Calculated properties

Compound	Space group	System	Method	Theoretical band gap [eV]
GeTiO3	R-3	sheet, 1 layer	HSE	2.88